* Ba2FeTaO6 (P4/mmm), P4/mmm order with 67% unlike pairs: mBEEF (remark: not the ground state; doubtful: it includes the strain energy of another functional's geometry) energy relative to the P4/mmm ordering with 33% unlike pairs -10.92 meV atom⁻¹